Simulation summary

r2SCAN gives TiIn2C (C2) a density of 6.57 g/cm³, a cohesive energy of 4.74 eV/atom and a states at Fermi level of 0.30 per eV per atom. r2SCAN predicts that CoAlB (P-62m) has a formation energy of -0.28 eV/atom. r²SCAN+rVV10 predicts that CoIBr (I212121) has a bulk modulus of 14 GPa. HSE06 gives La12Cu5AlSi3S28 (P1) a theoretical band gap with spin-orbit coupling of 2.77 eV. r2SCAN predicts that HfV6Rh (P4/nmm) has a volume of 14.5 Å³/atom. r²SCAN+rVV10 predicts that Bi2Ge2S5 (Pnma) has a density of 5.81 g/cm³, an energy above competing phases of 54 meV/atom and a cohesive energy of 3.51 eV/atom. r2SCAN gives Ti5V2N8 (I4/mmm) a formation energy of -1.64 eV/atom. r2SCAN gives HfMoRu (Cmcm) a formation energy of -0.34 eV/atom. r²SCAN+rVV10 gives InNbF8 (P4/mmm) a density of 4.65 g/cm³, an energy above competing phases of 187 meV/atom and a cohesive energy of 4.62 eV/atom. r2SCAN gives ZnGa2ZrN4 (P3m1) (no spin) a formation energy of -0.87 eV/atom. HSE06 predicts that Fr5InTe4 (C2) has a theoretical least direct gap of 2.04 eV. r2SCAN predicts that Cu2InGaSe4 (I-4) has a shear modulus of 27 GPa and a Young's modulus of 72 GPa.